Calculated properties

r2SCAN on r2SCAN+rVV10 geometries gives an unsupported 6-cation-layer ZrO₂ (111) slab cleaved from the monoclinic P21/c phase (bare, doped with 1 Si for Zr per 49 Å² cell, dopants in the outermost cation layer) (remark: the same calculation in r2SCAN+rVV10 missed its lab check) a silicon segregation energy ΔE_seg (zero at the film center, negative = more stable) of -1.597 eV per Si.